Computed values

Formula	Symmetry	Case	Theory	Remark	Surface energy σ [J/m^2]
RbSiH3	P21/m	(010) surface, 13.4 Å film	LDA	doubtful: it includes the strain energy of another functional's geometry	0.2
Sc₄Au₃Ge (10-10) surface	R-3m	5.5 Å slab	r2SCAN	-	1.2
Y₂CuTe (010) surface	Cmcm	11.2 Å slab	HSE06	doubtful: it includes the strain energy of another functional's geometry	0.2
ZrTiGe (001) surface	I4/mmm	14.8 Å slab	HISS	doubtful: it includes the strain energy of another functional's geometry	1.7
CdZn3Se2Te2	Cm	(010) surface, 4.2 Å film	HISS	doubtful: it includes the strain energy of another functional's geometry	0.2
WTiO₄ (010) surface	P2₁2₁2	9.9 Å slab	PBEsol	-	0.9
ScNbC₂ (11-20) surface	P6₃/mmc	6.4 Å slab	HSE06	doubtful: it includes the strain energy of another functional's geometry	2.7
Cd₂SPo (110) surface	I-42d	8.9 Å slab	MS0	doubtful: it includes the strain energy of another functional's geometry	0.3
LaZrSi (100) surface	P4/nmm	6.4 Å slab	PET-MAD-S 1.6 (machine-learned potential)	-	1.4
SrCoSeO₆ (11-20) surface	P312	9.7 Å slab	r2SCAN	-	0.7
Li2NbF6	P-31m	(10-10) surface, 8.6 Å film	r2SCAN	-	0.4
MoRuAl₄ (100) surface	Cmmm	6.8 Å slab	vdW-DF-C09	doubtful: it includes the strain energy of another functional's geometry	2.0